r²SCAN gives an additional gold atom in the amorphous HfO2 matrix (charge state q = 0, lowest-energy site per supercell, averaged over supercells) (remark: this method missed its lab check; a learned potential made the glass) a distance from Au to its nearest neighbor of 2.40 Å.